First-principles data

* hafnon (HfSiO₄), interstitial silver: hybrid DFT (HSE06) distance from the Ag atom to its nearest neighbour, O (charge +3) 1.92 Å, distance from the Ag atom to its nearest neighbour, O (charge +2) 2.00 Å, distance from the Ag atom to its nearest neighbour, O (charge +1) 2.13 Å, distance from the Ag atom to its nearest neighbour, O (charge -1) 2.23 Å